{"formula": "Mo1 Ru2", "sg": "No. 12", "xc": "PBEsol", "density of states within about 0.2 eV of the Fermi level [states/eV per atom]": 0.830}
{"formula": "double perovskite Ba2CaReO6", "sg": "No. 87", "xc": "PBEsol+SOC", "density of states within about 0.2 eV of the Fermi level [states/eV per atom]": 0.455}
{"formula": "Np", "sg": "No. 129", "case": "+3% biaxial strain in the (001) plane", "xc": "AM05", "density of states within about 0.2 eV of the Fermi level [states/eV per atom]": 2.708, "mean Fermi velocity [10⁵ m/s]": 1.753}
{"formula": "Ga1 Hf4 N2 Sc1", "sg": "No. 187", "xc": "PBEsol", "density of states within about 0.2 eV of the Fermi level [states/eV per atom]": 0.575}
{"formula": "As1 In3 Sb2", "sg": "No. 8", "case": "+1.6% uniaxial strain along [010]", "xc": "r²SCAN", "density of states within about 0.2 eV of the Fermi level [states/eV per atom]": 0.377}
{"formula": "Cd1 Ga1 Mg1 Ti1", "sg": "No. 47", "case": "-1% biaxial strain in the (010) plane", "xc": "LAK", "density of states within about 0.2 eV of the Fermi level [states/eV per atom]": 0.443, "mean Fermi velocity [10⁵ m/s]": 4.589}
{"formula": "BaPtNiAl5", "sg": "Imm2", "xc": "r²SCAN", "density of states within about 0.2 eV of the Fermi level [states/eV per atom]": 0.298}
{"formula": "Nb2CSb MAX phase", "xc": "AM05", "density of states within about 0.2 eV of the Fermi level [states/eV per atom]": 0.591}
{"formula": "BaLaPd2P2", "sg": "P-3m1", "xc": "LDA", "density of states within about 0.2 eV of the Fermi level [states/eV per atom]": 0.264}
{"formula": "Mn1 Rh6 Ta1", "sg": "No. 123", "xc": "r²SCAN", "density of states within about 0.2 eV of the Fermi level [states/eV per atom]": 0.846, "spin polarisation near the Fermi level [%]": 16.70, "largest spin moment on one atom [μB]": 3.867}
{"formula": "Mn2FeCoN4", "sg": "I-4", "xc": "BEEF-vdW", "density of states within about 0.2 eV of the Fermi level [states/eV per atom]": 0.835}
{"formula": "Ba2 Bi2 F2 Ir1 Rh1", "sg": "No. 115", "xc": "PBEsol", "density of states within about 0.2 eV of the Fermi level [states/eV per atom]": 0.573}
{"formula": "Co3 Pt2 W3", "sg": "No. 25", "xc": "r²SCAN", "density of states within about 0.2 eV of the Fermi level [states/eV per atom]": 0.701, "spin polarisation near the Fermi level [%]": -30.55, "largest spin moment on one atom [μB]": 2.019}
{"formula": "Zr3VIn2C2", "sg": "P3m1", "xc": "r²SCAN", "density of states within about 0.2 eV of the Fermi level [states/eV per atom]": 0.378, "shear modulus (Hill average) [GPa]": 90.00, "Young's modulus (Hill average) [GPa]": 219.1, "elastic constant C11 [GPa]": 259.2, "elastic constant C12 [GPa]": 67.62, "elastic constant C13 [GPa]": 66.61}
{"formula": "Sc3RhCo2Ge3", "sg": "Amm2", "xc": "AM05", "density of states within about 0.2 eV of the Fermi level [states/eV per atom]": 0.527}
{"formula": "Cr1 Fe3 Te4", "sg": "No. 215", "case": "-3% biaxial strain in the (001) plane, other dimensions held", "xc": "LDA", "density of states within about 0.2 eV of the Fermi level [states/eV per atom]": 1.456, "spin polarisation near the Fermi level [%]": -30.03, "largest spin moment on one atom [μB]": 2.048}
{"formula": "Ag9 Au1", "sg": "No. 47", "xc": "rev-vdW-DF2", "remark": "doubtful: the k-mesh, or the interpolation on it, may be too coarse", "density of states within about 0.2 eV of the Fermi level [states/eV per atom]": 0.263}
{"formula": "Cd4 Pt1", "sg": "No. 68", "case": "on the lattice of PtSn4", "xc": "WC", "density of states within about 0.2 eV of the Fermi level [states/eV per atom]": 0.398}
{"formula": "S1 Ta1", "sg": "No. 194", "xc": "HSE06", "density of states within about 0.2 eV of the Fermi level [states/eV per atom]": 0.457, "mean Fermi velocity [10⁵ m/s]": 8.150}
{"formula": "Pb1 Si4", "sg": "No. 44", "xc": "TPSS", "density of states within about 0.2 eV of the Fermi level [states/eV per atom]": 0.067}
{"formula": "Ti5W4Al", "sg": "P4/mmm", "xc": "r2SCAN+SOC", "density of states within about 0.2 eV of the Fermi level [states/eV per atom]": 1.188}
{"formula": "A15 Mo3Pt", "case": "at 20 GPa", "xc": "AM05", "density of states within about 0.2 eV of the Fermi level [states/eV per atom]": 0.908}
{"formula": "TiIrRhAl", "sg": "I-4m2", "case": "on the lattice of TiIrRhGa", "xc": "PBEsol", "density of states within about 0.2 eV of the Fermi level [states/eV per atom]": 0.262, "mean Fermi velocity [10⁵ m/s]": 6.637}
{"formula": "Cu3 Ni1 Pt2", "sg": "No. 47", "xc": "HSE12s", "density of states within about 0.2 eV of the Fermi level [states/eV per atom]": 0.263, "spin polarisation near the Fermi level [%]": -21.12, "largest spin moment on one atom [μB]": 1.615}